Compound; Symmetry; System; Theory; Remark; Result
Ti–O bond cleavage in Ti(OH)3-OTi(OH)3 (a cluster model of TiO2) by H2SO4 in aqueous solution; -; explicit solvation by 3 extra waters, 1 molar etchant in preassociated form, bond from metal to entering group formed first; PBE0-D3(BJ)/SMD//B3LYP-D4; "this method missed its lab check; includes the metal's uptake of water; the metal may hold too few waters; forms with a further bridge, which can be much lower, were left out"; "ΔG(separated reactants → reactant complex) at 25 °C -20.6 kJ mol⁻¹; G_rel of the 1st TS (forming Ti–O bond, 25 °C, zero at separated reactants) 19.7 kJ mol⁻¹; Gibbs free energy of the intermediate (bond intact, new non-water ligand on the metal) relative to the separated reactants at 25 °C -24.6 kJ mol⁻¹; ΔGPC relative to isolated reactants (T = 25 °C) -12.0 kJ mol⁻¹"
reaction Ni(iPr-dad)* → Ni* + iPr-dad* on Ni(111); -; iPr-dad: 1,4-diisopropyl-1,4-diazabutadiene; rev-vdW-DF2; this method puts whole depositions too far uphill; reaction energy E_rxn, non-interacting separate adsorbates 0.39 eV
loss of a neutral Pt atom on electron ionization of gaseous Pt(PF3) to leave PF3⁺ and 2 free electrons; -; -; ωB97M-V//ωB97X-D3(BJ); "not checked against measurements; includes a large, rough spin-orbit shift; a ground state's spin is unsure"; thermochemical threshold Eth(0 K) 14.02 eV
amorphous indium gallium oxide with an atomic In:Ga ratio of 3:1; -; "In atom (neighbours O at 2.00, 2.01, 2.13, 2.14 and 2.55 Å; nearest metal Ga at 3.24 Å; 3.0 Å from the defect) at an O vacancy (charge +2; the missing O was bonded to 4 In; nearest metals In at 2.3 Å, In at 2.3 Å, In at 2.5 Å, In at 3.0 Å and In at 3.2 Å)"; LAK ΔSCF on r²SCAN geometries; "not checked against measurements; a learned potential made the glass; includes a lasting rearrangement of the glass; without the cell's charged background, about 0.2 eV higher per unit of positive charge"; ΔBE(In 3d) relative to the In mean in the defect-free film 0.34 eV
hydroxylated m-ZrO2(-111) surface (4.5 bridging OH/nm²); -; reaction MoOF4 → MoOF3* + F*, lateral cell area: 1.33 nm²; optB88-vdW//r²SCAN+rVV10; r2SCAN+rVV10 missed its lab check on barriers; TS energy relative to separated reactants -1.48 eV
gas-phase dissociative ionization e⁻ + AlCl3(NHMe2) → AlCl3 + HNMe2⁺ + 2 e⁻; -; -; PBE0-D3(BJ)//ωB97X-D3(BJ); not checked against measurements; thermochemical threshold Eth(0 K) 9.90 eV
the gas-phase dissociation WH2Cl3 → WHCl3 + H; -; -; r²SCAN-D4//ωB97X-D3(BJ); "not checked against measurements; a structure keeps a stray imaginary mode"; bond dissociation energy at 0 K 2.22 eV
monoclinic InGaZnO4; P2/m, #10; N-Sn pair (NO–SnGa), Ga and Zn ordered in rows, charge +1, spin 1/2, on the O site with 2 Ga and 2 Zn at a mean 2.03 Å, about C1 symmetry, nucleus: In with 6 O at 2.13 to 2.25 Å, 3.31 Å from the atom with the most spin; PBEsol on HSE06 geometries; -; "¹¹⁵In nuclear quadrupole coupling constant 155 MHz; N↑ − N↓ in the atom's Voronoi cell -0.001 electrons"
Pd_4/ML-WSe2 (ML = monolayer); -; no chemical reaction with the support; PBEsol; the same calculation in r2SCAN+rVV10 missed its lab check; energy of the heaped or upright form less the flat-lying form 0.10 eV
*CHCHCHCHCHO → *CHCHCCHCHO + *H over Cu(111); -; -; harmonic transition-state theory on RPBE//rev-vdW-DF2; -; "base-10 logarithm of the forward reaction rate constant in s⁻¹ at 200 °C 4.0; base-10 logarithm of the forward reaction rate constant in s⁻¹ at 300 °C 5.7; base-10 logarithm of the forward reaction rate constant in s⁻¹ at 400 °C 6.9; log10 of the reverse rate constant in s⁻¹ at 300 °C, per site at unit coverages 9.0"
thermal ALD of Ru on Ru(0001) from Ru(cod)(CO)3, then CH3CH2I, then H2; -; doses: 10 Pa for 2 s then 100 Pa for 10 s then 100 Pa for 10 s, with 5 s purges, cod: 1,5-cyclooctadiene; a mean-field microkinetic model on RPBE//rev-vdW-DF2 (worse than guessing on published processes); "this model missed its lab check; the model has no sink for the precursor's carbon, so any that stays limits growth; no growth of Ru; that may be false, as this functional puts deposition too far uphill"; net areal density of Ru atoms added per cycle at 100 °C 0.00 atoms/nm²
Si(100)-(2×1), with one Cl on each dimer atom; -; "etch step (*Si)2(*SiCl)GeCl + Cl(g) → Ge-Cl-Si, with the radical bridging the two atoms whose bond has parted (Cl• breaking the Ge-Si dimer bond, from the Ge side; Ge in place of the reacting Si atom), 1.18 nm² cell"; HSE06-D3(BJ)//r²SCAN+rVV10; "not checked against measurements; without the halogen atom's spin-orbit coupling"; adsorption energy of the reactant in the initial state, negative when bound -0.29 eV
hydroxylated wurtzite ZnO(0001), with 5.6 bridging OH per nm²; -; reaction O-H* + GaMe3 → O-GaMe2* + CH4 (first ligand exchange), 1.08 nm² cell; HSE06-D3(BJ)//r²SCAN+rVV10; "not checked against measurements; a more strongly bound state lies off this path; the polar slab has an unscreened field"; ΔE_ads before reaction (negative if bound) -1.54 eV
cubic Ge; Fd-3m, #227; coherent twin boundary with (111) as the twin plane, ε⊥ = −3% (tension positive), energies as enthalpies at the resulting constant normal stress; PBEsol on r²SCAN geometries; not checked against measurements; fault energy per unit area 40.7 mJ/m²
oxidation of the Ga–As bond in the GaAs cluster model Ga(OH)2(H2O)-AsH2 by H2O2 in aqueous solution; -; 3 additional explicit water molecules, 1 M etchant, stepwise oxidation; ωB97M-V/C-PCM//B3LYP-D4; "this method missed its lab check; includes the metal's uptake of water; the metal may hold too few waters"; "ΔG(separated reactants → reactant complex) at 25 °C -11.7 kJ mol⁻¹; Gibbs energy of the first intermediate relative to the separated reactants (with the bond whole and no new group other than water on the metal after the oxidant has split, 25 °C) -226.5 kJ/mol; free energy of the second transition state (2 hydrogen transfers) with respect to the isolated reactants at 25 °C -224.3 kJ mol⁻¹; Gibbs energy of the second intermediate relative to the separated reactants (with the bond whole and no new group other than water on the metal after the oxidant has split, 25 °C) -245.6 kJ/mol; Gibbs energy of the third transition state relative to the separated reactants (Ga-O forms and Ga-As breaks, 25 °C) -231.5 kJ/mol; ΔGPC relative to isolated reactants (T = 25 °C) -310.3 kJ mol⁻¹"
amorphous gallium zinc oxide with an atomic Ga:Zn ratio of 1:2; -; "Zn atom (bonded to 4 O; 3.51 Å from the defect) at an O vacancy holding one H (charge -1; as H on metal; the missing O was bonded to 2 Ga and 1 Zn; nearest metals Zn at 1.6 Å, Ga at 1.8 Å, Zn at 3.0 Å, Ga at 3.2 Å and Zn at 3.3 Å)"; HSE06 on r²SCAN geometries; "such values missed their lab check; a learned potential made the glass; metals trap two of the electrons, and in HSE06 such forms are almost never as stable as charge +1; the sign means little, as η is near 1"; ⁶⁷Zn NMR quadrupolar coupling parameter C_Q -23.3 MHz